According to r2SCAN with spin–orbit coupling, hole transport in Zn₂OS (I4̄2d, tetragonal) has a S (300 K, doping 1e+18 cm⁻³) of 555 μV K⁻¹, a S (300 K, doping 1e+19 cm⁻³) of 360 μV K⁻¹, a S (300 K, doping 1e+20 cm⁻³) of 187 μV K⁻¹ and a S (300 K, doping 1e+21 cm⁻³) of 84 μV K⁻¹.
At the r2SCAN with spin–orbit coupling level, negative charge carriers (e⁻) in InCuSeS (Cc, monoclinic) (remark: The undoped crystal's own electrons and holes change the coefficient by 10 μV/K or more up to 10¹⁸ per cm³ at 600 K and up to 10¹⁹ at 900 K, and the second set's often at heavier doping and lower temperature too. Those values hang on the gap, and on giving electrons and holes the same relaxation time. r2SCAN usually makes a gap too narrow. HSE06 gives these bands a gap of 1.00 eV) shows a S (300 K, doping 1e+18 cm⁻³) of -167 μV K⁻¹ and a S (300 K, doping 1e+19 cm⁻³) of -59 μV K⁻¹.
According to HSE06 with spin–orbit coupling, hole transport in PtPd₃S₄ (P4₂/m, tetragonal) has a S (300 K, doping 1e+18 cm⁻³) of 610 μV K⁻¹, a S (300 K, doping 1e+19 cm⁻³) of 412 μV K⁻¹, a S (300 K, doping 1e+20 cm⁻³) of 224 μV K⁻¹ and a S (300 K, doping 1e+21 cm⁻³) of 61 μV K⁻¹.
At the r2SCAN with spin–orbit coupling level, negative charge carriers (e⁻) in Zn₂Na₂O₃ (P2₁/c, monoclinic) shows a S (300 K, doping 1e+18 cm⁻³) of -330 μV K⁻¹, a S (300 K, doping 1e+19 cm⁻³) of -150 μV K⁻¹ and a S (300 K, doping 1e+20 cm⁻³) of -42 μV K⁻¹.
At the HSE06 with spin–orbit coupling level, negative charge carriers (e⁻) in Pb₂O₅Se (C2/m, monoclinic) shows a S (300 K, doping 1e+18 cm⁻³) of -480 μV K⁻¹, a S (300 K, doping 1e+19 cm⁻³) of -284 μV K⁻¹, a S (300 K, doping 1e+20 cm⁻³) of -108 μV K⁻¹ and a S (300 K, doping 1e+21 cm⁻³) of -26 μV K⁻¹.
According to HSE06 with spin–orbit coupling, negative charge carriers (e⁻) in Ga₂BaB₂O₇ (Cmcm, orthorhombic) has a S (300 K, doping 1e+18 cm⁻³) of -387 μV K⁻¹, a S (300 K, doping 1e+19 cm⁻³) of -198 μV K⁻¹ and a S (300 K, doping 1e+20 cm⁻³) of -60 μV K⁻¹.
According to HSE06 with spin–orbit coupling, negative charge carriers (e⁻) in BeS (beryllium sulphide) (P6₃mc, hexagonal) has a S (300 K, doping 1e+18 cm⁻³) of -497 μV K⁻¹, a S (300 K, doping 1e+19 cm⁻³) of -302 μV K⁻¹, a S (300 K, doping 1e+20 cm⁻³) of -124 μV K⁻¹ and a S (300 K, doping 1e+21 cm⁻³) of -22 μV K⁻¹.
At the HSE06 with spin–orbit coupling level, hole transport in CuBa₂O₂Br (R3̄m, rhombohedral) (remark: The holes are so heavy that they may hop rather than move in bands, which the calculation assumes) shows a S (300 K, doping 1e+18 cm⁻³) of 818 μV K⁻¹, a S (300 K, doping 1e+19 cm⁻³) of 620 μV K⁻¹, a S (300 K, doping 1e+20 cm⁻³) of 422 μV K⁻¹ and a S (300 K, doping 1e+21 cm⁻³) of 221 μV K⁻¹.
At the r2SCAN with spin–orbit coupling level, hole transport in ZnO (zinc(II) oxide) (P3m1, trigonal) (remark: The undoped crystal's own electrons and holes change the coefficient by 10 μV/K or more up to 10¹⁸ per cm³ at 900 K, and the second set's often at heavier doping and lower temperature too. Those values hang on the gap, and on giving electrons and holes the same relaxation time. r2SCAN usually makes a gap too narrow. HSE06 gives these bands a gap of 2.44 eV) shows a S (300 K, doping 1e+18 cm⁻³) of 634 μV K⁻¹, a S (300 K, doping 1e+19 cm⁻³) of 437 μV K⁻¹, a S (300 K, doping 1e+20 cm⁻³) of 251 μV K⁻¹ and a S (300 K, doping 1e+21 cm⁻³) of 103 μV K⁻¹.
According to r2SCAN with spin–orbit coupling, hole transport in TaAgS₃ (Cmcm, orthorhombic) (remark: The undoped crystal's own electrons and holes change the coefficient by 10 μV/K or more up to 10¹⁹ per cm³ at 300 K, up to 10²⁰ at 600 K and up to 10²⁰ at 900 K, and the second set's often at heavier doping and lower temperature too. Those values hang on the gap, and on giving electrons and holes the same relaxation time. r2SCAN usually makes a gap too narrow. HSE06 gives these bands a gap of 0.41 eV) has a S (300 K, doping 1e+18 cm⁻³) of 43 μV K⁻¹, a S (300 K, doping 1e+19 cm⁻³) of 127 μV K⁻¹, a S (300 K, doping 1e+20 cm⁻³) of 79 μV K⁻¹ and a S (300 K, doping 1e+21 cm⁻³) of 25 μV K⁻¹.
According to r2SCAN+U with spin–orbit coupling, electrons in BaNiO2 (Cmcm) has a S (300 K, doping 1e+18 cm⁻³) of -614 μV K⁻¹, a S (300 K, doping 1e+19 cm⁻³) of -419 μV K⁻¹, a S (300 K, doping 1e+20 cm⁻³) of -253 μV K⁻¹ and a S (300 K, doping 1e+21 cm⁻³) of -149 μV K⁻¹.
At the HSE06 with spin–orbit coupling level, holes in AgCu2PS4 (Pmn21) shows a S (300 K, doping 1e+18 cm⁻³) of 454 μV K⁻¹, a S (300 K, doping 1e+19 cm⁻³) of 261 μV K⁻¹, a S (300 K, doping 1e+20 cm⁻³) of 102 μV K⁻¹ and a S (300 K, doping 1e+21 cm⁻³) of 54 μV K⁻¹.
At the HSE06 with spin–orbit coupling level, hole transport in Pt₂Tl₂O₇ pyrochlore shows a S (300 K, doping 1e+18 cm⁻³) of 528 μV K⁻¹, a S (300 K, doping 1e+19 cm⁻³) of 332 μV K⁻¹, a S (300 K, doping 1e+20 cm⁻³) of 152 μV K⁻¹ and a S (300 K, doping 1e+21 cm⁻³) of 48 μV K⁻¹.
According to HSE06 with spin–orbit coupling, negative charge carriers (e⁻) in YBaGe₄N₇ (P6₃mc, hexagonal) has a S (300 K, doping 1e+18 cm⁻³) of -326 μV K⁻¹, a S (300 K, doping 1e+19 cm⁻³) of -146 μV K⁻¹ and a S (300 K, doping 1e+20 cm⁻³) of -40 μV K⁻¹.
According to HSE06 with spin–orbit coupling, electrons in Cu2GeS3 (Imm2) has a S (300 K, doping 1e+18 cm⁻³) of -451 μV K⁻¹, a S (300 K, doping 1e+19 cm⁻³) of -258 μV K⁻¹, a S (300 K, doping 1e+20 cm⁻³) of -104 μV K⁻¹ and a S (300 K, doping 1e+21 cm⁻³) of -31 μV K⁻¹.
At the r2SCAN with spin–orbit coupling level, hole transport in AgC₅O₃NH₄S (C2, monoclinic) (remark: The holes are so heavy that they may hop rather than move in bands, which the calculation assumes) shows a S (300 K, doping 1e+18 cm⁻³) of 717 μV K⁻¹, a S (300 K, doping 1e+19 cm⁻³) of 518 μV K⁻¹, a S (300 K, doping 1e+20 cm⁻³) of 320 μV K⁻¹ and a S (300 K, doping 1e+21 cm⁻³) of 124 μV K⁻¹.
According to HSE06 with spin–orbit coupling, holes in Cu2InGaSe4 (I-4) has a S (300 K, doping 1e+18 cm⁻³) of 501 μV K⁻¹, a S (300 K, doping 1e+19 cm⁻³) of 307 μV K⁻¹, a S (300 K, doping 1e+20 cm⁻³) of 142 μV K⁻¹ and a S (300 K, doping 1e+21 cm⁻³) of 60 μV K⁻¹.
At the r2SCAN with spin–orbit coupling level, negative charge carriers (e⁻) in cubic vacancy-ordered double perovskite rubidium hexaiodotellurate shows a S (300 K, doping 1e+18 cm⁻³) of -447 μV K⁻¹, a S (300 K, doping 1e+19 cm⁻³) of -254 μV K⁻¹, a S (300 K, doping 1e+20 cm⁻³) of -94 μV K⁻¹ and a S (300 K, doping 1e+21 cm⁻³) of -21 μV K⁻¹.
According to r2SCAN with spin–orbit coupling, hole transport in clinocervantite (antimony(III,V) oxide) has a S (300 K, doping 1e+18 cm⁻³) of 640 μV K⁻¹, a S (300 K, doping 1e+19 cm⁻³) of 442 μV K⁻¹, a S (300 K, doping 1e+20 cm⁻³) of 246 μV K⁻¹ and a S (300 K, doping 1e+21 cm⁻³) of 87 μV K⁻¹.
According to HSE06 with spin–orbit coupling, hole transport in MoO₂F₂ (molybdenum difluoride dioxide) (Cmcm, orthorhombic) has a S (300 K, doping 1e+18 cm⁻³) of 661 μV K⁻¹, a S (300 K, doping 1e+19 cm⁻³) of 463 μV K⁻¹, a S (300 K, doping 1e+20 cm⁻³) of 264 μV K⁻¹ and a S (300 K, doping 1e+21 cm⁻³) of 78 μV K⁻¹.
At the r2SCAN with spin–orbit coupling level, hole transport in ordered Sn₀.₅Ge₀.₅O₂ (I4₁md, tetragonal) shows a S (300 K, doping 1e+18 cm⁻³) of 542 μV K⁻¹, a S (300 K, doping 1e+19 cm⁻³) of 346 μV K⁻¹, a S (300 K, doping 1e+20 cm⁻³) of 163 μV K⁻¹ and a S (300 K, doping 1e+21 cm⁻³) of 50 μV K⁻¹.
According to HSE06 with spin–orbit coupling, hole transport in AuAgSr₂O₄ (C2/m, monoclinic) has a S (300 K, doping 1e+18 cm⁻³) of 630 μV K⁻¹, a S (300 K, doping 1e+19 cm⁻³) of 433 μV K⁻¹, a S (300 K, doping 1e+20 cm⁻³) of 243 μV K⁻¹ and a S (300 K, doping 1e+21 cm⁻³) of 90 μV K⁻¹.
At the r2SCAN with spin–orbit coupling level, negative charge carriers (e⁻) in SnBeSb₂ (I4̄2d, tetragonal) (remark: The undoped crystal's own electrons and holes change the coefficient by 10 μV/K or more up to 10¹⁹ per cm³ at 300 K, up to 10¹⁹ at 600 K and up to 10²⁰ at 900 K, and the second set's often at heavier doping and lower temperature too. Those values, of which some even have their sign reversed, hang on the gap, and on giving electrons and holes the same relaxation time. r2SCAN usually makes a gap too narrow. HSE06 gives these bands a gap of 0.37 eV) shows a S (300 K, doping 1e+18 cm⁻³) of -84 μV K⁻¹, a S (300 K, doping 1e+19 cm⁻³) of -198 μV K⁻¹, a S (300 K, doping 1e+20 cm⁻³) of -77 μV K⁻¹ and a S (300 K, doping 1e+21 cm⁻³) of -33 μV K⁻¹.
According to HSE06 with spin–orbit coupling, electrons in cristobalite-type BAsO4 (I-4) has a S (300 K, doping 1e+18 cm⁻³) of -435 μV K⁻¹, a S (300 K, doping 1e+19 cm⁻³) of -242 μV K⁻¹, a S (300 K, doping 1e+20 cm⁻³) of -85 μV K⁻¹ and a S (300 K, doping 1e+21 cm⁻³) of -21 μV K⁻¹.
According to HSE06 with spin–orbit coupling, negative charge carriers (e⁻) in IrAsS (Pca2₁, orthorhombic) has a S (300 K, doping 1e+18 cm⁻³) of -434 μV K⁻¹, a S (300 K, doping 1e+19 cm⁻³) of -240 μV K⁻¹, a S (300 K, doping 1e+20 cm⁻³) of -84 μV K⁻¹ and a S (300 K, doping 1e+21 cm⁻³) of -21 μV K⁻¹.
At the HSE06 with spin–orbit coupling level, holes in BaNpO4(OH)·H2O (P-1) shows a S (300 K, doping 1e+18 cm⁻³) of 658 μV K⁻¹, a S (300 K, doping 1e+19 cm⁻³) of 460 μV K⁻¹, a S (300 K, doping 1e+20 cm⁻³) of 265 μV K⁻¹ and a S (300 K, doping 1e+21 cm⁻³) of 87 μV K⁻¹.
According to r2SCAN with spin–orbit coupling, electrons in Li(NH3)I (Cmc21) has a S (300 K, doping 1e+18 cm⁻³) of -373 μV K⁻¹, a S (300 K, doping 1e+19 cm⁻³) of -186 μV K⁻¹ and a S (300 K, doping 1e+20 cm⁻³) of -55 μV K⁻¹.
At the r2SCAN with spin–orbit coupling level, electrons in SrAu2SnSe4 (I222) (remark: The undoped crystal's own electrons and holes change the coefficient by 10 μV/K or more up to 10¹⁸ per cm³ at 900 K, and the second set's often at heavier doping and lower temperature too. Those values hang on the gap, and on giving electrons and holes the same relaxation time. r2SCAN usually makes a gap too narrow. HSE06 gives these bands a gap of 1.28 eV) shows a S (300 K, doping 1e+18 cm⁻³) of -411 μV K⁻¹, a S (300 K, doping 1e+19 cm⁻³) of -227 μV K⁻¹, a S (300 K, doping 1e+20 cm⁻³) of -106 μV K⁻¹ and a S (300 K, doping 1e+21 cm⁻³) of -63 μV K⁻¹.
At the HSE06 with spin–orbit coupling level, holes in CaPO3F·2H2O (P-1) (remark: The holes are so heavy that they may hop rather than move in bands, which the calculation assumes) shows a S (300 K, doping 1e+18 cm⁻³) of 758 μV K⁻¹, a S (300 K, doping 1e+19 cm⁻³) of 560 μV K⁻¹, a S (300 K, doping 1e+20 cm⁻³) of 361 μV K⁻¹ and a S (300 K, doping 1e+21 cm⁻³) of 160 μV K⁻¹.
According to HSE06 with spin–orbit coupling, electrons in Zr2NiP2 (P63/mmc) has a S (300 K, doping 1e+18 cm⁻³) of -7 μV K⁻¹, a S (300 K, doping 1e+19 cm⁻³) of -7 μV K⁻¹, a S (300 K, doping 1e+20 cm⁻³) of -8 μV K⁻¹ and a S (300 K, doping 1e+21 cm⁻³) of -18 μV K⁻¹.
According to r2SCAN with spin–orbit coupling, hole transport in GaHg₂CuTe₄ (I4̄2m, tetragonal) (remark: The undoped crystal's own electrons and holes change the coefficient by 10 μV/K or more up to 10¹⁹ per cm³ at 300 K, up to 10¹⁹ at 600 K and up to 10²⁰ at 900 K, and the second set's often at heavier doping and lower temperature too. Those values, of which some even have their sign reversed, hang on the gap, and on giving electrons and holes the same relaxation time. r2SCAN usually makes a gap too narrow) has a S (300 K, doping 1e+18 cm⁻³) of 9 μV K⁻¹, a S (300 K, doping 1e+19 cm⁻³) of 193 μV K⁻¹, a S (300 K, doping 1e+20 cm⁻³) of 95 μV K⁻¹ and a S (300 K, doping 1e+21 cm⁻³) of 29 μV K⁻¹.
According to r2SCAN with spin–orbit coupling, negative charge carriers (e⁻) in YPSe₂S₂ (P1̄, triclinic) has a S (300 K, doping 1e+18 cm⁻³) of -556 μV K⁻¹, a S (300 K, doping 1e+19 cm⁻³) of -359 μV K⁻¹, a S (300 K, doping 1e+20 cm⁻³) of -174 μV K⁻¹ and a S (300 K, doping 1e+21 cm⁻³) of -47 μV K⁻¹.